Simulation summary

compound & case & theory & remark & initial-state ΔBE(Ga 1s) vs. the Ga mean in the defect-free film [eV] & initial-state contribution to the Ga 1s binding energy shift, referenced to the same atom with no defect present [eV] \\
\hline
amorphous InGaZnO$_4$ cooled from the melt at 3 K/ps & Ga atom (bonded to 5 O; 3.98 Å from the defect) at interstitial H (charge -1; as H on metal; nearest metals In at 1.8 Å, Ga at 1.9 Å, Ga at 2.5 Å, Ga at 2.8 Å and In at 3.8 Å) & r2SCAN & not checked against measurements; a learned potential made the glass; usually not the lowest form at this charge; includes a lasting rearrangement of the glass; without the cell's charged background, about 0.2 eV higher per unit of positive charge; with the core hole its sign may differ & 0.12 & -0.12 \\
amorphous Ga$_2$O$_3$ & Ga atom (bonded to 5 O; 3.90 Å from the defect) at an O vacancy holding one H (charge -1; as H on metal; the missing O was bonded to 3 Ga; nearest metals Ga at 1.7 Å, Ga at 1.8 Å, Ga at 2.5 Å, Ga at 3.0 Å and Ga at 3.7 Å) & r2SCAN & not checked against measurements; a learned potential made the glass; metals trap two of the electrons, and in HSE06 such forms are almost never as stable as charge +1; without the cell's charged background, about 0.2 eV higher per unit of positive charge; with the core hole its sign may differ & -0.31 & -0.03 \\